TASK run on V_Si close to the interface between nitrided SiO2 and the polar faces of 4H-SiC, 0.6 Å into the 4H-SiC from interface 1, the Si face, (0001), of 4H-SiC against nitrided SiO2, at a site bonded to 3 C + 1 N (remark: one site in one model; the same calculation in HSE06 missed its lab check) finished: effective correlation energy U (charge -3) = 0.57 eV